DFT results

Crystal, Case, Method, Remark, A_iso(¹¹⁵In) [MHz], Principal hyperfine parameter A_ii of ¹¹⁵In (smallest in magnitude) [MHz], Principal value of A(¹¹⁵In) with the second-largest magnitude [MHz], ¹¹⁵In hyperfine interaction along the principal axis of strongest coupling [MHz]
reduced-density amorphous InGaZnO4 (ρ = 5.53 g cm⁻³), "In atom (neighbours O at 2.04, 2.07, 2.15 and 2.16 Å; nearest metal Ga at 3.10 Å; 2.19 Å from the defect) at an O vacancy (charge +1; the missing O was bonded to 2 In and 1 Ga; nearest metals In at 2.0 Å, In at 2.2 Å, Ga at 2.8 Å, Zn at 3.8 Å and Zn at 4.0 Å)", r²SCAN, not checked against measurements; a learned potential made the glass; this method's Ga and In couplings were 30 to 70% too small in two measured radicals; the isotropic part lacks core polarization; this form is never the stable one in HSE06, 645, 605, 614, 716